{"formula": "SnGeSSe", "case": "sheet", "xc": "DFT (PBE)", "remark": "doubtful", "ionisation energy [eV]": 5.2}
{"formula": "CrTiP", "sg": "P6̄2m, no. 189", "xc": "DFT (PBE)", "remark": "doubtful: it includes the strain energy of another functional's geometry", "heat of formation [eV per atom]": -0.9}
{"formula": "FeB₂SnO₆", "sg": "P1̄, no. 2", "xc": "PBE+U", "heat of formation [eV per atom]": -2.4}
{"formula": "ordered W₀.₅Mo₀.₅Se₁.₅Te₀.₅", "sg": "P3m1, no. 156", "case": "ε_[112̄0] = -1.5%, uniaxial", "xc": "rev-vdW-DF2", "V/N [A^3/atom]": 21}
{"formula": "CaAgAs", "sg": "P63/mmc", "case": "on the lattice of SrAgAs", "xc": "PBE+D3(BJ)", "remark": "doubtful", "density of electronic states g(E) within roughly 0.2 eV on either side of the Fermi level [states/eV per atom]": 0.019}
{"formula": "zinc-blende Si₀.₅Ge₀.₅", "xc": "GFN1-xTB (tight binding)", "Hill-averaged shear modulus GH [GPa]": 38.81, "Hill Young's modulus EH [GPa]": 99.54, "C11 [GPa]": 114.0, "C12 [GPa]": 57.42, "C44 [GPa]": 47.96, "νH": 0.282}
{"formula": "TiTaCN", "sg": "Cm", "xc": "DFT (PBE)", "remark": "doubtful: it includes the strain energy of another functional's geometry", "heat of formation [eV per atom]": -1.2}
{"formula": "ordered Hf₀.₅Ti₀.₅O₂", "sg": "Pmn2₁, no. 31", "case": "P = 20 GPa", "observed": "Hf0.5Ti0.5O2 (Pbcn) at ambient pressure: density 7.21 g/cm³", "xc": "DFT (r2SCAN)", "cell parameter a [Å]": 3.046, "length of lattice vector b [Å]": 9.273, "cell parameter along the c axis [Å]": 4.472, "mass per unit volume [g/cm^3]": 7.636, "average nearest-neighbor distance [Å]": 1.946}